First-principles data

r2SCAN meta-GGA predicts that AgAu2Zn5 in I4/mmm, tetragonal has a unscreened plasma energy of free electrons of 8.44 eV, a least unscreened plasma energy over polarisations of 7.98 eV, a lowest plasmon of 11.26 eV, a plasmonic quality −ε1/ε2 at 633 nm of 0.95, a sunlight absorbed by an opaque piece of 20 % and a daylight through a 10 nm film of 22 %.
r2SCAN+rVV10 gives C15H13MnN2O4 in P-1, triclinic a magnetic moment of 0.00 μB/atom.
r2SCAN+rVV10 gives TaMo2Se6 in C2/m, monoclinic a states at the Fermi level per eV per atom of its element (Ta 5d) of 0.13, a states at the Fermi level per eV per atom of its element (Mo 4d) of 0.31 and a states at the Fermi level per eV per atom of its element (Se 4p) of 0.10.
r2SCAN meta-GGA predicts that LiEu2Fe2N3 in C2/c has a bulk modulus of 86 GPa.
r2SCAN meta-GGA gives LaMg2Cu in Cmcm, orthorhombic an electrons per atom (filled shells, La 5d) of 2.9, a band centre from the Fermi level (filled shells, La 5d) of -1.67 eV, an electrons per atom (filled shells, La 4f) of 0.1, a band centre from the Fermi level (filled shells, La 4f) of -1.28 eV, an electrons per atom (filled shells, Cu 3d) of 9.8 and a band centre from the Fermi level (filled shells, Cu 3d) of -3.29 eV.
r2SCAN+rVV10 gives C4H17N2O12P3Zn2 in Pc, monoclinic a mean Bader charge (N) of -1.13 e, a mean Bader charge (H) of 0.30 e, a mean Bader charge (Zn) of 1.40 e, a mean Bader charge (C) of 0.21 e, a mean Bader charge (P) of 3.88 e and a mean Bader charge (O) of -1.51 e.
r2SCAN meta-GGA gives CuIrTeO6 in P-31c, trigonal a magnetic moment of 0.22 μB/atom.
r2SCAN+rVV10 gives C7H7N3OS in P-1, triclinic an electron mass (at 5° from a) of 1.4 m_e and an electron mass (along b) of 21 m_e.